DFT results

Mn3(AsO4)(OH)4 in No. 62 was studied in r²SCAN+U, where its largest atomic moment equals 4.24 μB, its magnetisation equals 0.00 T and its lead of parallel spins over the best other order equals -8 meV per magnetic atom.
Within r²SCAN, LiCo3Rh4 in I4/mmm is found to have a largest atomic moment of 2.39 μB, a magnetisation of 1.25 T, a size of the spin polarisation at Fermi level of 72 % and a lead of parallel spins over the best other order of 258 meV per magnetic atom.
Within GGA-PBE, FeZn in No. 123 is found to have a largest atomic moment of 2.42 μB, a magnetisation of 1.07 T, a size of the spin polarisation at Fermi level of 24 % and a lead of parallel spins over the best other order of 68 meV per magnetic atom.
BaSrRu2O6 in No. 139 was studied in r²SCAN, where its largest atomic moment equals 1.12 μB, its magnetisation equals 0.37 T, its size of the spin polarisation at Fermi level equals 85 % and its lead of parallel spins over the best other order equals 85 meV per magnetic atom.
La3MnO3NTe in P4/nmm was studied in r²SCAN, where its largest atomic moment equals 2.61 μB, its magnetisation equals 0.00 T, its size of the spin polarisation at Fermi level equals 0.0 % and its lead of parallel spins over the best other order equals -111 meV per magnetic atom.
Mg2FeGa3S8 in No. 44 was studied in r²SCAN, where its largest atomic moment equals 3.56 μB, its magnetisation equals 0.00 T and its lead of parallel spins over the best other order equals -100.5 meV per magnetic atom.
Within r²SCAN, NiMn2O4 in No. 43 is found to have a largest atomic moment of 3.21 μB and a magnetisation of 0.00 T. Experiment gives NiMn2O4 (phase not stated) a saturation moment per atom of 0.05 μB (4.2 K, cation distribution parameter y = 0.74).
ZrCo2Be in No. 166 was studied in GGA-PBE, where its largest atomic moment equals 0.44 μB, its magnetisation equals 0.00 T, its size of the spin polarisation at Fermi level equals 0.0 % and its lead of parallel spins over the best other order equals 0.0 meV per magnetic atom.
Within r²SCAN, Ni16N3 in No. 166 is found to have a largest atomic moment of 0.90 μB, a magnetisation of 0.40 T, a size of the spin polarisation at Fermi level of 37 % and a lead of parallel spins over the best other order of 5 meV per magnetic atom.
FeRhSe4 in No. 14 was studied in r²SCAN, where its largest atomic moment equals 2.96 μB, its magnetisation equals 0.00 T, its size of the spin polarisation at Fermi level equals 0.0 % and its lead of parallel spins over the best other order equals -16 meV per magnetic atom.
Within r²SCAN, Ba3CdOs2O9 in No. 164 is found to have a largest atomic moment of 1.15 μB, a magnetisation of 0.00 T and a lead of parallel spins over the best other order of -441 meV per magnetic atom.
Cr2Pt5Al in No. 123 was studied in GGA-PBE, where its largest atomic moment equals 3.24 μB, its magnetisation equals 0.69 T, its size of the spin polarisation at Fermi level equals 79 % and its lead of parallel spins over the best other order equals 35 meV per magnetic atom.